First-principles data

We ran ωB97X-D3(BJ) on gaseous SnFBr3⁺ (doublet, cation of: tribromofluorotin) and found that its distance between the tin and fluorine atoms is 1.867 Å, its length of the shortest bond between central Sn and ligand Br is 2.357 Å, its max. central atom-ligand distance d(Sn-Br) is 2.482 Å, its smallest angle subtended at tin by two bonded bromine atoms is 73 deg, its ∠(Br–Sn–Br)_max is 121 deg and its smallest Br–Sn–F valence angle is 109 deg.

When PdAl [P2₁3] (0.2 at% Pd above stoichiometry) is calculated with RPBE + dilute-defect thermodynamics (remark: the same calculation in r2SCAN missed its lab check on diffusion in compounds), the apparent activation energy for interstitial-mediated diffusion at 300 °C, Pd interstitial, formation plus migration is 3.00 eV.

When a Si atom (bonded to 2 F, and to Co and Si of the surface) of intact adsorbed SiF2 on clean Si-Co-Si trilayer-terminated CoSi₂(111) (coverage = 0.91/nm2) is calculated with r²SCAN ΔSCF on r²SCAN+rVV10 geometries (remark: not checked against measurements), the Si 2p3/2 binding energy shift relative to Si bonded to 2 F in gas-phase SiF₂, with the work function of the adsorbate-free surface added is -3.79 eV, the initial-state Si 2p3/2 CLS vs Si bonded to 2 F in SiF₂(g), after adding Φ of the adsorbate-free surface is 0.62 eV and the screening contribution to the Si 2p3/2 binding energy shift with respect to Si bound to 2 F in gaseous SiF₂, with the work function of the adsorbate-free surface added is -4.41 eV.

When iridium in an interstitial position (Irᵢ) in beta-Si₃N₄ (μ_tot(q = -1) = 0 μB, μ_tot(q = -2) = 1 μB) is calculated with DFT (r2SCAN) (remark: one charge is never the lowest (negative U); from an extrapolated curve; such barriers missed their lab check, and real ones can be far lower), the activation barrier for capture of an electron at charge -1, Marcus model is 0.09 eV and the Marcus hole-capture barrier, q = -2 is 1.06 eV.

We ran transition-state theory on RPBE with r²SCAN+rVV10's prefactor on a single Mo adatom on W(110) with Ag in a quarter of its top layer (remark: not checked against measurements; the added element's arrangement is assumed) and found that its hopping rate per path in the easiest direction at 25 °C is 6.4e-20 s⁻¹, its hopping rate per path in the easiest direction at 100 °C is 1.8e-13 s⁻¹, its hopping rate per path in the easiest direction at 250 °C is 3.9e-06 s⁻¹ and its hopping rate per path in the easiest direction at 400 °C is 0.045 s⁻¹.

When gaseous SnH3(OMe) (name: trihydrido(methoxo)tin) is calculated with ωB97M-V//ωB97X-D3(BJ), the energy of the relaxed cation relative to the cation at the neutral geometry is -0.61 eV.

When a single H atom adsorbed on the bare Ta-terminated θ-TaN(0001) surface is calculated with transition-state theory on rev-vdW-DF2 (remark: the same calculation in r2SCAN+rVV10 missed its lab check on barriers), the hopping rate per path in the easiest direction at 25 °C is 3.4e+07 s⁻¹, the hopping rate per path in the easiest direction at 100 °C is 4.7e+08 s⁻¹, the hopping rate per path in the easiest direction at 250 °C is 9.9e+09 s⁻¹ and the hopping rate per path in the easiest direction at 400 °C is 5.5e+10 s⁻¹.

We ran DFT (r2SCAN) on ThCr2Si2-type YIr₂Si₂ (remark: not checked against measurements) and found that its ħ²ω_p² (Drude, E ∥ a) is 14.9 eV² and its c-axis Drude plasma energy squared is 30.4 eV².

When an antiparallel bilayer of PtS2 sliding from AbC AcB to AbC BaC stacking (at +4% biaxial strain, sites lettered from the bottom, anions in capitals) is calculated with optB86b-vdW (remark: not checked against measurements), the fixed lattice constant (a = (1 + ε)a_monolayer at the applied strain ε) is 3.686 Å, the change in the electrostatic potential step (top vacuum minus bottom vacuum) is -196.3 mV, the switchable 2D polarization (half the absolute change in out-of-plane dipole moment per unit area) is 0.869 pC/m, the 2D elastic tensor component C11 of one layer is 76.4 N/m and the 2D elastic tensor component C12 of one layer is 12.8 N/m.

When gold in an interstitial position (Auᵢ) in 4H-SiC (spin magnetic moments of 1 and 0 μB in charge states 0 and -1, respectively, metastable in charge state 0) is calculated with DD-r²SCAN (remark: one charge is never the lowest (negative U); such values missed their lab check), the free-to-bound emission linewidth at 0 K (electron capture in charge state 0) is 0.35 eV and the FWHM at 0 K of the luminescence from hole capture by a centre of charge -1 is 0.37 eV.

When the decomposition of surface-bound RuCl(CO)₃ to surface-bound Ru(CO)₃ and chlorine adatom on Ru(0001) is calculated with harmonic transition-state theory on optB88-vdW//rev-vdW-DF2 (remark: the same calculation in rev-vdW-DF2 missed its lab check on barriers), the log₁₀ of the forward rate constant kf (s⁻¹) at 200 °C is 12.1, the log₁₀ of the forward rate constant kf (s⁻¹) at 300 °C is 12.2, the log₁₀ of the forward rate constant kf (s⁻¹) at 400 °C is 12.2 and the log10 of the backward rate constant in site⁻¹ s⁻¹ at 300 °C and unit coverages is 11.3.

When the reaction OH* + aniline → NHPh* + H2O on wurtzite CoO(0001) with 5.7 bridging OH per nm² (a model of cobalt's native oxide) (1.40 nm² cell, gas at 10 Pa) is calculated with transition-state theory on HSE06-D3(BJ)//r²SCAN+rVV10 (remark: r2SCAN+rVV10 missed its lab check on sticking probabilities; includes a rearrangement of the surface), the log₁₀ of the net reaction rate per surface site (s⁻¹) at 150 °C, side reactions ignored is -1.0, the log₁₀ of the net reaction rate per surface site (s⁻¹) at 250 °C, side reactions ignored is 1.9, the log₁₀ of the net reaction rate per surface site (s⁻¹) at 350 °C, side reactions ignored is 2.2 and the log₁₀ of the net reaction rate per surface site (s⁻¹) at 450 °C, side reactions ignored is 2.3.

We ran scalar-relativistic MP2 on the Li–I pair (neutral atoms, isolated) (lowest state found, head-on (180° c.m. scattering), c.m. energies) (remark: not checked against measurements) and found that its apsis of the collision at 1 eV is 1.624 Å, its apsis of the collision at 3 eV is 1.537 Å, its apsis of the collision at 10 eV is 1.342 Å, its apsis of the collision at 30 eV is 1.067 Å, its apsis of the collision at 100 eV is 0.772 Å and its apsis of the collision at 300 eV is 0.547 Å.

We ran DD-PBE0 on HSE06 geometries on fluorine in an interstitial position next to a substitutional tin impurity (Fᵢ–Sn_Si) in diamond cubic Si [Fd3̄m] (charge 0, spin 1/2, about Cs symmetry, nucleus: Si with 4 Si at 2.33 to 2.37 Å, 3.22 Å from the atom with the most spin, mean of 2 alike) (remark: this charge is never the stable one; probably depends on the cell's size) and found that its atomic spin population (Voronoi partitioning) is 0.020 electrons.

We ran HSE06 on r²SCAN geometries on an O atom (bonded to 2 Ga and 1 Zn; 2.74 Å from the defect) at an O vacancy holding two H (charge +2; as one H on metal and a hydroxyl; the missing O was bonded to 2 Ga and 1 Zn; nearest metals Ga at 1.8 Å, Zn at 1.9 Å, Ga at 2.4 Å, In at 2.8 Å and Zn at 3.6 Å) in amorphous InGaZnO₄ generated with a cooling rate of 270 K/ps (remark: such values missed their lab check; a learned potential made the glass; includes a lasting rearrangement of the glass) and found that its electric quadrupole coupling constant C_Q of the O-17 nucleus is -5.35 MHz.

We ran TASK on r²SCAN+rVV10 geometries on a ferroelectric Pca2_1 Hf₀.₅Zr₀.₅O₂(001) film sandwiched between C-terminated TiC(111) electrodes under short-circuit conditions (8 cation planes thick, ordered alloy, rock-salt TiC strained to fit the film, single domain, polarization counted from cubic fluorite) (remark: not checked against measurements; an electrode reconstructed; an interface reacted) and found that its out-of-plane electric field in the film (negative when opposite to the polarization) is 1.3 MV/cm.